Simulation summary

compound, symmetry, theory, result
Hf2AuSb3 (hafnium gold antimonide), "P-4m2, No. 115", DFT-r2SCAN, number of electrons in occupied 5d states per Hf atom 3.1; barycentre of the filled part of the Hf 5d band referenced to the Fermi energy -2.46 eV; number of electrons in occupied 5d states per Au atom 9.6; barycentre of the filled part of the Au 5d band referenced to the Fermi energy -5.20 eV; number of electrons in occupied 5s states per Sb atom 1.6; barycentre of the filled part of the Sb 5s band referenced to the Fermi energy -9.51 eV
ScMoGe, Pnma, DFT-r2SCAN, number of electrons in occupied 3d states per Sc atom 1.9; barycentre of the filled part of the Sc 3d band referenced to the Fermi energy -1.65 eV; number of electrons in occupied 4d states per Mo atom 5.3; barycentre of the filled part of the Mo 4d band referenced to the Fermi energy -2.15 eV; number of electrons in occupied 4s states per Ge atom 1.3; barycentre of the filled part of the Ge 4s band referenced to the Fermi energy -9.05 eV
Y3Pd3Ga2 intermetallic, "Cmcm, No. 63", DFT-r2SCAN, number of electrons in occupied 4p states per Ga atom 2.4; barycentre of the filled part of the Ga 4p band referenced to the Fermi energy -2.56 eV
HfS2 (hafnium sulfide), "R-3m, No. 166", r2SCAN+rVV10, "number of electrons in occupied 5d states per Hf atom 2.6; number of electrons in occupied 3p states per S atom 4.6; sulfur 3p band centre (filled states only, valence band top at zero) -2.41 eV"
Rb2Ag3Cl5 (rubidium silver chloride), "C2/m, No. 12", r2SCAN+rVV10, "number of electrons in occupied 4p states per Rb atom 6.0; rubidium 4p band centre (filled states only, valence band top at zero) -9.55 eV; number of electrons in occupied 4d states per Ag atom 9.9; silver 4d band centre (filled states only, valence band top at zero) -2.19 eV; number of electrons in occupied 3p states per Cl atom 5.7; chlorine 3p band centre (filled states only, valence band top at zero) -2.46 eV"
Ta2Co3, Fdd2, DFT-r2SCAN, number of electrons in occupied 5d states per Ta atom 4.0; barycentre of the filled part of the Ta 5d band referenced to the Fermi energy -2.84 eV; number of electrons in occupied 3d states per Co atom 7.9; barycentre of the filled part of the Co 3d band referenced to the Fermi energy -2.07 eV
Co1 I1 Mg1 O6, "P312, No. 149", DFT-r2SCAN, "number of electrons in occupied 3d states per Co atom 7.2; cobalt 3d band centre (filled states only, valence band top at zero) -1.63 eV; number of electrons in occupied 5p states per I atom 1.4; iodine 5p band centre (filled states only, valence band top at zero) -7.41 eV; number of electrons in occupied 2p states per O atom 5.0; oxygen 2p band centre (filled states only, valence band top at zero) -3.78 eV"
NbRh3Ga2, P4/mmm, DFT-r2SCAN, number of electrons in occupied 4d states per Nb atom 4.0; barycentre of the filled part of the Nb 4d band referenced to the Fermi energy -2.41 eV; number of electrons in occupied 4d states per Rh atom 8.3; barycentre of the filled part of the Rh 4d band referenced to the Fermi energy -2.92 eV; number of electrons in occupied 4s states per Ga atom 1.0; barycentre of the filled part of the Ga 4s band referenced to the Fermi energy -7.88 eV